slab model of the orthorhombic Pca21 Hf0.5Zr0.5O2 (100) surface (free-standing, 6 cation layers), polar axis along c, alternating Hf and Zr planes, 4 H2O adsorbed per 26 Å² surface cell on each side; one-shot HSE06 on r2SCAN+rVV10 orbitals and geometries (remark: not checked against measurements; some molecules are loosely bound and turn easily; sensitive to the arrangement of H; the k-mesh can miss a band edge); surface ionization energy at the positive end of the polarization 6.40 eV; ionisation energy at the polarisation's negative face 6.67 eV; E_vac − E_CBM at the positive polar face 0.92 eV; electron affinity (EA) on the face with negative polarisation charge 1.19 eV; theoretical bandgap (counting any surface states) 5.48 eV
free-standing HfO2 slab (parent phase: tetragonal P42/nmc, orientation: (112), cation layers: 8), planes indexed in a 3.6 × 3.6 × 5.2 Å lattice, strained by +1.5% along both in-plane axes, bare surfaces; HSE06 on r2SCAN+rVV10 geometries (remark: this method missed its lab check; it may have no barrier to the lower form; only metastable; the k-mesh can miss a band edge); ionization energy from the bulk VBM at the surface with the higher vacuum level 7.82 eV; depth of the bulk valence band maximum below the lower of the two surface vacuum levels 6.99 eV
a free-standing (111) film of 8 cation layers cut from non-polar orthorhombic (Pbcn) ZrO2, indexed on a 5.0 × 5.6 × 5.2 Å cell, bare; one-shot HSE06 on r2SCAN+rVV10 orbitals and geometries (remark: this method missed its lab check; the Pbcn crystal isn't quite a minimum; it may have no barrier to the lower form; only metastable; the k-mesh can miss a band edge); average bulk-referenced IP of the two surfaces 8.27 eV